{"formula": "beta-VO(PO4)", "sg": "Pnma", "xc": "r2SCAN+rVV10", "formation energy per atom [eV/atom]": -2.5, "measured": "VO(PO4) (phase not stated): formation enthalpy -1658.5 kJ/mol (298 K)"}